[r2SCAN] MgSnVO3F3 (P21): computed energy gap = 0.87 eV